DFT results

[transition-state theory on optB88-vdW//r2SCAN+rVV10 (no better than guessing on published processes)] bare Ru(0001) surface relative to amorphous SiO2 with 4.1 OH nm⁻², initial uptake of tricarbonyl(trimethylenemethane)ruthenium after the inhibitor benzaldehyde (100 Pa; a full layer wherever it stays), precursor at 10 Pa (remark: r2SCAN+rVV10 missed its lab check on sticking probabilities; first steps on ideal surfaces, not a film's selectivity; one patch of a glass that a learned potential made; the limits are for a further step that takes 1 s or no time; the reference surface relaxed to a lower form; the slab has a lower form; this approach missed its lab check on selectivity; uptake on Ru(0001) may be too high): lower limit of log10 of the uptake-rate ratio Ru(0001)/SiO2 at 250 °C = -8.8, lower limit of log10 of the uptake-rate ratio Ru(0001)/SiO2 at 350 °C = -7.3, upper bound for the uptake rate on Ru(0001) relative to that on SiO2, as log10, at 250 °C = -6.5, upper bound for the uptake rate on Ru(0001) relative to that on SiO2, as log10, at 350 °C = -3.4